Crystal & Symmetry & System & Theory & Result \\
\hline
Nb4N5 & I4/m & - & HSE06 & frequency of the lowest Γ-point optical mode (negative values denote imaginary frequencies) 134.4 1/cm \\
zeta′-Au$_5$Sn & - & - & PBEsol & frequency of the lowest Γ-point optical mode (negative values denote imaginary frequencies) 41.70 1/cm \\
CuAl$_2$SbSe$_2$ & I$\bar{4}$m2, tetragonal & - & PET-OMAD-S (machine-learned potential) & frequency of the lowest Γ-point optical mode (negative values denote imaginary frequencies) 54.97 1/cm; lattice thermal conductivity at room temperature, averaged over x, y and z 8.492 W/(m·K); basal-plane (⊥ c) lattice thermal conductivity at room temperature 9.793 W/(m·K); mean phonon thermal conductivity κ$_{ph}$ at room temperature, excluding phonon-isotope scattering 8.616 W/(m·K) \\
Li$_2$MgHgF$_6$ & R3, rhombohedral & - & PBEsol & frequency of the lowest Γ-point optical mode (negative values denote imaginary frequencies) 96.66 1/cm; mean electronic dielectric constant ε$_∞$ 2.556; long-wavelength index of refraction (isotropic average) 1.599; optical anisotropy Δn (n$_e$ − n$_o$) -0.015 \\
Pb$_4$CdSTe$_4$ & R$\bar{3}$m, rhombohedral & +3% uniaxial strain along [1-100] & r2SCAN & frequency of the lowest Γ-point optical mode (negative values denote imaginary frequencies) -26.10 1/cm \\
SrNa$_2$SiSSe$_3$ & Cm, monoclinic & - & PBEsol & frequency of the lowest Γ-point optical mode (negative values denote imaginary frequencies) 66.76 1/cm \\
NbAgNi4 & F-43m & - & HSEsol & frequency of the lowest Γ-point optical mode (negative values denote imaginary frequencies) 101.7 1/cm \\
TaCo$_2$Ga & Fm$\bar{3}$m, cubic & -2.4% biaxial strain in the (001) plane & PET-OMat-S (machine-learned potential) & frequency of the lowest Γ-point optical mode (negative values denote imaginary frequencies) 157.3 1/cm \\